Simulation summary

orthorhombic Ba2InGaO5 (space group Ima2), Zn atom occupying a Ga lattice site, substituted fraction x = 1/4 by MACE-MPA-0 (machine-learned potential) → substitution energy E_sub 2.21 eV
Ta4NiAl (space group P4/mcc), Sn substituting for Al, 1 in 4 by PET-OMAD-S (machine-learned potential) → substitution energy E_sub 0.76 eV
SnSi5C6 (space group R3), P substituting for C (site 2 of 4), 1 in 24 by PBEsol+D3 (remark: doubtful: it includes the strain energy of another functional's geometry) → substitution energy E_sub 1.94 eV
triclinic Bi3Sb3S4Te5 (space group P1), Si atom occupying a Bi lattice site (next to 3 S and 3 Te), substituted fraction x = 1/6 by PET-OMat-S+D3(BJ) (machine-learned potential) → substitution energy E_sub 0.31 eV